Calculated properties

MgTaIrZn [F-43m], Ru substituting for Ir, 1 in 8 | r2SCAN+SOC | substitution energy 0.97 eV
hexagonal diamond Si [P63/mmc], Cu substituting for Si, 1 in 72 | GGA-PBEsol (remark: doubtful) | substitution energy 1.56 eV
HfZrTi2Se8, atomically thin sheet | SevenNet-0+D3(BJ) (machine-learned potential) | energy of mixing from HfTiSe4 and ZrTiSe4 as such sheets 0.504 meV/atom
Ti3C2Si [P63/mmc], Na substituting for Si, 1 in 8 | r²SCAN | density of states within about 0.4 eV of the Fermi level 0.360 states/eV per atom
scheelite-type SrMoO4 [I41/a], Mg incorporated on the Mo sublattice, 1 out of 4 | r²SCAN | net spin moment of the cell 4 μB | largest spin moment on one atom 0.727 μB
VCoNi2Si5 [Imm2], (010) surface, 5.7 Å film | HSE | work function 4.84 eV
LuNiAl2 [Cmcm], (001) surface, 10.2 Å film | r²SCAN | surface energy 1.97 J/m²
IrGe4 [C2/c], neutral Ir vacancy, 30-atom cell | GGA-PBEsol | density of states within about 0.4 eV of the Fermi level 0.381 states/eV per atom
Cs2Mn3Se4 [Ibam] | vdW-DF2 (remark: not the ground state) | largest spin moment on one atom 4.274 μB
double perovskite Ca2CoTeO6, neutral Ca on the Co site, 40-atom host supercell, chemical potentials taken from the elemental phases | r2SCAN+rVV10 | formation energy -4.15 eV
KMnCl3 [P-1], Fe incorporated on the Mn sublattice, 1 out of 6 | DD-RSH-CAM | calculated gap between filled and empty levels 7.854 eV | net spin moment of the cell 1 μB | largest spin moment on one atom 4.597 μB
Ba2SrLaRuZnO8 [Amm2] | SevenNet-0 (machine-learned potential) | highest zone-centre vibration of the computed cell 663.3 cm⁻¹
SnGe7Si4 [Pm], neutral Si-on-Ge antisite (site 1 of 7), 24-atom cell, from the pure elements | r2SCAN-L (remark: doubtful: it includes the strain energy of another functional's geometry) | formation energy 0.07 eV
orthorhombic SiP2 [Pnma] | HSE06+D3(BJ) (remark: doubtful) | hole mass (harmonic mean over directions) 0.702 m_e
Ta3NbSn2O12 [P1] | PBEsol0+SOC | calculated band gap 3.46 eV
Zr6PdIn [I4/mmm], (100) surface plane, slab thickness = 8.8 Å | HSE (remark: doubtful: it includes the strain energy of another functional's geometry) | surface energy 1.57 J/m²
YTaGe [P4/nmm], (100) surface, 8.0 Å film | r2SCAN+SOC | surface energy 1.87 J/m²
Sn2S3Se, Bi incorporated on the Se sublattice in a sheet, 1 out of 6 | r2SCAN+D3(BJ)-ATM (remark: doubtful) | electron affinity 5.76 eV
V3Mo2Ru [Cmmm], (010) surface plane, slab thickness = 6.4 Å | r²SCAN | mean distance to the nearest neighbour 2.557 Å | distance between the film's outermost nuclei 4.301 Å | shortest distance between two atoms 2.529 Å
Rb2KCu3As2 [R-3m] | DD-RSH-CAM | calculated widest gap near the Fermi level 2.534 eV | calculated gap between filled and empty levels 2.534 eV
Sr4CaO5 [I4/m], (001) surface plane, slab thickness = 7.6 Å | r2SCAN+D3(BJ) | electron affinity 0.86 eV
Sc4Sb3Se [Cmmm], Sn incorporated on the Sb sublattice (site 1 of 2), 1 out of 12 | r2SCAN+SOC (remark: doubtful: it includes the strain energy of another functional's geometry) | substitution energy 0.95 eV
RuCu2Al6 [P-3m1], (11-20) surface plane, slab thickness = 8.1 Å | GGA-PBEsol | surface energy 1.50 J/m²
Sr2MgAg [P4/mmm], Zn substituting for Mg, 1 in 8 | r²SCAN | substitution energy -0.16 eV
PdAu2Sn2 [C2/c], (001) surface plane, slab thickness = 6.6 Å | HISS | work function 4.35 eV
Co3PdNi2 [P4/mmm], (101) surface plane, slab thickness = 9.8 Å | HISS | density of states within about 0.2 eV of the Fermi level 0.223 states/eV per atom | spin polarisation near the Fermi level -4.18 % | largest spin moment on one atom 2.304 μB
Mg2RuGa [P63/mmc], (10-10) surface plane, slab thickness = 3.7 Å | r2SCAN+SOC | density of states within about 0.2 eV of the Fermi level 0.371 states/eV per atom
BiGaTeO6 [P312], (11-20) surface plane, slab thickness = 10.4 Å | GGA-PBEsol | electron affinity 5.07 eV
Y3Mn2Ge7 [Cmmm] | DFT-LDA | density of states within about 0.4 eV of the Fermi level 0.581 states/eV per atom
SrIn2Bi [Pmmn], (100) surface plane, slab thickness = 9.7 Å | r²SCAN | mean distance to the nearest neighbour 3.152 Å | distance between the film's outermost nuclei 7.455 Å | shortest distance between two atoms 3.003 Å
Zr6CoCl15 [Im-3m], neutral Cu interstitial, 44-atom cell | TASK | calculated widest gap near the Fermi level 1.536 eV | calculated gap between filled and empty levels 0.000 eV
TlPbBr3 [Cmcm], Cl incorporated on the Br sublattice (2-fold site), 1 out of 18 | HSE | calculated widest gap near the Fermi level 3.307 eV | calculated gap between filled and empty levels 3.307 eV